r2SCAN predicts that hexagonal LiReO4 (P6_3mc, hexagonal) has a mass per unit volume of 2.84 g/cm^3, a decomposition energy (negative if stable) of 20 meV per atom and an E_coh per atom of 5.39 eV atom⁻¹. In the lab, LiReO4 (P-1) shows a density of 4.81 g/cm³. r2SCAN gives orthorhombic TaFeSi (Pnma, orthorhombic) a mass per unit volume of 10.77 g/cm^3, a decomposition energy (negative if stable) of -64 meV per atom, an E_coh per atom of 6.27 eV atom⁻¹ and an electronic DOS g(EF) of 0.57 per eV per atom. r2SCAN predicts that HfV2Co (R3m) has a mass per unit volume of 9.56 g/cm^3, a decomposition energy (negative if stable) of 12 meV per atom, an E_coh per atom of 5.30 eV atom⁻¹ and an electronic DOS g(EF) of 0.71 per eV per atom. r2SCAN gives orthorhombic SrAuSnF7 (Pma2, orthorhombic) a mass per unit volume of 5.89 g/cm^3, a decomposition energy (negative if stable) of 42 meV per atom and an E_coh per atom of 4.25 eV atom⁻¹. r2SCAN predicts that monoclinic Sm4EuNi3C (C2/m, monoclinic) has a mass per unit volume of 7.64 g/cm^3, a decomposition energy (negative if stable) of 33 meV per atom and an electronic DOS g(EF) of 0.75 per eV per atom. r2SCAN+U gives InTiF6 (P-1) a mass per unit volume of 4.06 g/cm^3 and a decomposition energy (negative if stable) of 4 meV per atom. r2SCAN predicts that rhombohedral CuZr2N3 (R3m, rhombohedral) has a mass per unit volume of 6.55 g/cm^3, a decomposition energy (negative if stable) of 89 meV per atom and an E_coh per atom of 6.26 eV atom⁻¹. r2SCAN predicts that orthorhombic Cs4CuAu3Ge4S16 (Cmmm, orthorhombic) has a mass per unit volume of 3.46 g/cm^3, a decomposition energy (negative if stable) of 16 meV per atom and an E_coh per atom of 3.49 eV atom⁻¹. r2SCAN+U gives monoclinic ordered In0.5Ga0.5VO3 (P2_1, monoclinic) a mass per unit volume of 5.62 g/cm^3 and a decomposition energy (negative if stable) of 31 meV per atom. r2SCAN predicts that FeCoGa2 (P4/mmm) has a mass per unit volume of 8.63 g/cm^3, a decomposition energy (negative if stable) of 93 meV per atom, an E_coh per atom of 3.86 eV atom⁻¹ and an electronic DOS g(EF) of 0.23 per eV per atom. r2SCAN+rVV10 gives tetragonal Ga2GeSb (I4/mmm, tetragonal) a mass per unit volume of 6.49 g/cm^3, a decomposition energy (negative if stable) of 302 meV per atom, an E_coh per atom of 3.03 eV atom⁻¹ and an electronic DOS g(EF) of 0.45 per eV per atom. r2SCAN+rVV10 predicts that rhombohedral AlZrMoS5 (R3m, rhombohedral) has a mass per unit volume of 3.97 g/cm^3, a decomposition energy (negative if stable) of 26 meV per atom, an E_coh per atom of 5.22 eV atom⁻¹ and an electronic DOS g(EF) of 0.26 per eV per atom. r2SCAN+rVV10 gives tetragonal LaOsP (P4/nmm, tetragonal) a mass per unit volume of 9.24 g/cm^3, a decomposition energy (negative if stable) of 317 meV per atom, an E_coh per atom of 6.35 eV atom⁻¹ and an electronic DOS g(EF) of 0.12 per eV per atom. r2SCAN gives orthorhombic ZnAl2SiO6 (Cmcm, orthorhombic) a mass per unit volume of 4.28 g/cm^3 and a decomposition energy (negative if stable) of 36 meV per atom. r2SCAN predicts that orthorhombic GaTaO2 (Cmcm, orthorhombic) has a mass per unit volume of 8.17 g/cm^3, a decomposition energy (negative if stable) of 171 meV per atom, an E_coh per atom of 6.15 eV atom⁻¹ and an electronic DOS g(EF) of 0.16 per eV per atom. r2SCAN+rVV10 gives orthorhombic LiBiCdGeTe4 (Pmmm, orthorhombic) a mass per unit volume of 6.71 g/cm^3, a decomposition energy (negative if stable) of 108 meV per atom, an E_coh per atom of 2.80 eV atom⁻¹ and an electronic DOS g(EF) of 0.06 per eV per atom.